Computed values

formula & symmetry & method & remark & electron effective mass [electron masses] \\
\hline
SrPbO$_{3}$ (strontium plumbate) & R$\bar{3}$, no. 148 & r2SCAN+rVV10 & - & 0.37 \\
ZnCdCa$_{2}$Te$_{4}$ & I$\bar{4}$, no. 82 & r²SCAN & - & 0.27 \\
Be$_{4}$MgSSe$_{4}$ & I$\bar{4}$m2, no. 119 & EV93 & - & 0.43 \\
Sc2SiGeS6 & R3 & HSE06+D3(BJ) & - & 0.89 \\
Y$_{4}$GaInN$_{6}$ & Cm, no. 8 & GGA-PBEsol & - & 0.25 \\
TaAgTlKSe$_{4}$ & I222, no. 23 & r²SCAN & - & 0.83 \\
LiBaIrH6 & F-43m & TASK & - & 0.66 \\
Cd$_{2}$Mg$_{2}$Cs$_{4}$As$_{3}$P & Fmm2, no. 42 & r²SCAN & - & 0.23 \\
CaAg$_{2}$GeCl$_{6}$ & R3, no. 146 & revTPSS & - & 1.34 \\
Y$_{2}$Se$_{2}$Te & Immm, no. 71 & GAM & - & 0.44 \\
CaBr$_{2}$Cl$_{2}$ & P$\bar{1}$, no. 2 & GGA-PBEsol & doubtful & 0.93 \\
CdPbBr$_{2}$I$_{2}$ & C2/m, no. 12 & LDA & - & 0.33 \\